Formula, System, Functional, Remark, Result
amorphous In-Ga-O with In:Ga = 1:5, "O atom (neighbours Ga at 1.93 Å (which has 6 O), In at 2.04 Å (6 O), In at 2.13 Å (5 O)), defect-free, quenched sample 7, 1 eV broadening, energy scale calibrated to ZnO's measured peak", r²SCAN with a full core hole, such values missed their lab check; a learned potential made the glass, O K-edge onset energy (σ = 0.25 Mb) 531.21 eV; absorption-weighted mean photon energy ⟨E⟩ at the O K edge from 528 to 548 eV 538.66 eV; energy position of peak 1 of 4 in the O K-edge X-ray absorption near-edge structure 532.6 eV; energy of the 2nd of 4 peaks in the O K-edge XANES 535.5 eV; oxygen K-edge NEXAFS peak position (3rd peak out of 4) 539.6 eV; O K-edge XANES peak energy (peak 4 of 4) 545.6 eV
amorphous Ga-Zn oxide (Ga:Zn = 1:1), "O atom (neighbours Ga at 1.87 Å (which has 4 O), Ga at 1.90 Å (3 O), Zn at 2.05 Å (4 O); 2.06 Å from the defect) at an O vacancy (charge 0; the missing O was bonded to 2 Ga and 1 Zn; nearest metals Ga at 1.4 Å, Zn at 1.9 Å, Ga at 2.0 Å, Ga at 3.3 Å and Ga at 3.4 Å), 1 eV broadening, energy scale calibrated to ZnO's measured peak", r²SCAN with half a core hole, such values missed their lab check; a learned potential made the glass, O K-edge onset energy (σ = 0.25 Mb) 531.65 eV; absorption-weighted mean photon energy ⟨E⟩ at the O K edge from 528 to 548 eV 538.67 eV; energy position of peak 1 of 2 in the O K-edge X-ray absorption near-edge structure 536.1 eV; energy of the 2nd of 2 peaks in the O K-edge XANES 544.7 eV
amorphous Ga-Zn-O with Ga:Zn = 1:2, "O atom (neighbours Ga at 1.86 Å (which has 4 O), Ga at 1.94 Å (5 O), Zn at 2.10 Å (4 O)), defect-free, quenched sample 6, 1 eV broadening, energy scale calibrated to ZnO's measured peak", LAK with a full core hole on r²SCAN geometries, such values missed their lab check; a learned potential made the glass, O K-edge onset energy (σ = 0.25 Mb) 532.24 eV; absorption-weighted mean photon energy ⟨E⟩ at the O K edge from 528 to 548 eV 538.35 eV; energy position of peak 1 of 2 in the O K-edge X-ray absorption near-edge structure 534.0 eV; energy of the 2nd of 2 peaks in the O K-edge XANES 542.8 eV
a-InGaZnO (In:Ga:Zn = 2:3:1), "O atom (neighbours Ga at 1.83 Å (which has 4 O), In at 2.07 Å (6 O), In at 2.19 Å (5 O)), defect-free, quenched sample 6, 1 eV broadening, energy scale calibrated to ZnO's measured peak", r²SCAN with half a core hole, such values missed their lab check; a learned potential made the glass, O K-edge onset energy (σ = 0.25 Mb) 531.68 eV; absorption-weighted mean photon energy ⟨E⟩ at the O K edge from 528 to 548 eV 538.86 eV; energy position of peak 1 of 4 in the O K-edge X-ray absorption near-edge structure 534.1 eV; energy of the 2nd of 4 peaks in the O K-edge XANES 538.4 eV; oxygen K-edge NEXAFS peak position (3rd peak out of 4) 541.2 eV; O K-edge XANES peak energy (peak 4 of 4) 544.2 eV
amorphous In-Zn-O with In:Zn = 2:1, "O atom (neighbours Zn at 1.90 Å (which has 4 O), In at 2.18 Å (5 O), In at 2.22 Å (6 O), In at 2.40 Å (6 O)), defect-free, quenched sample 7, 1 eV broadening, energy scale calibrated to ZnO's measured peak", r²SCAN with a full core hole, such values missed their lab check; a learned potential made the glass, O K-edge onset energy (σ = 0.25 Mb) 531.64 eV; absorption-weighted mean photon energy ⟨E⟩ at the O K edge from 528 to 548 eV 538.18 eV; energy position of peak 1 of 4 in the O K-edge X-ray absorption near-edge structure 533.3 eV; energy of the 2nd of 4 peaks in the O K-edge XANES 535.4 eV; oxygen K-edge NEXAFS peak position (3rd peak out of 4) 536.8 eV; O K-edge XANES peak energy (peak 4 of 4) 544.8 eV
amorphous InGaZnO4 quenched at 270 K/ps, "O atom (neighbours Ga at 1.85 Å (which has 4 O), In at 2.11 Å (5 O), In at 2.13 Å (5 O); 2.42 Å from the defect) at an O vacancy (charge +2; the missing O was bonded to 1 In, 1 Ga and 2 Zn; nearest metals Ga at 2.2 Å, In at 2.4 Å, Zn at 2.7 Å, Zn at 2.9 Å and Ga at 3.3 Å), 1 eV broadening, energy scale calibrated to ZnO's measured peak", r²SCAN with half a core hole, such values missed their lab check; a learned potential made the glass, O K-edge onset energy (σ = 0.25 Mb) 531.49 eV; absorption-weighted mean photon energy ⟨E⟩ at the O K edge from 528 to 548 eV 538.40 eV; energy position of peak 1 of 3 in the O K-edge X-ray absorption near-edge structure 532.7 eV; energy of the 2nd of 3 peaks in the O K-edge XANES 538.9 eV; oxygen K-edge NEXAFS peak position (3rd peak out of 3) 545.9 eV
a-InGaZnO (In:Ga:Zn = 2:1:1), "O atom (neighbours Ga at 1.86 Å (which has 4 O), In at 2.10 Å (5 O), Zn at 2.12 Å (4 O), In at 2.53 Å (6 O)), defect-free, quenched sample 6, 1 eV broadening, energy scale calibrated to ZnO's measured peak", r²SCAN with a full core hole, such values missed their lab check; a learned potential made the glass, O K-edge onset energy (σ = 0.25 Mb) 531.66 eV; absorption-weighted mean photon energy ⟨E⟩ at the O K edge from 528 to 548 eV 538.63 eV; energy position of peak 1 of 4 in the O K-edge X-ray absorption near-edge structure 533.8 eV; energy of the 2nd of 4 peaks in the O K-edge XANES 535.9 eV; oxygen K-edge NEXAFS peak position (3rd peak out of 4) 538.5 eV; O K-edge XANES peak energy (peak 4 of 4) 543.5 eV
amorphous In-Ga-Zn oxide (In:Ga:Zn = 3:2:1), "O atom (neighbours Ga at 1.88 Å (which has 6 O), In at 2.19 Å (6 O), In at 2.20 Å (6 O)), defect-free, quenched sample 5, 1 eV broadening, energy scale calibrated to ZnO's measured peak", LAK with a full core hole on r²SCAN geometries, such values missed their lab check; a learned potential made the glass, O K-edge onset energy (σ = 0.25 Mb) 531.69 eV; absorption-weighted mean photon energy ⟨E⟩ at the O K edge from 528 to 548 eV 538.35 eV; energy position of peak 1 of 2 in the O K-edge X-ray absorption near-edge structure 533.7 eV; energy of the 2nd of 2 peaks in the O K-edge XANES 536.5 eV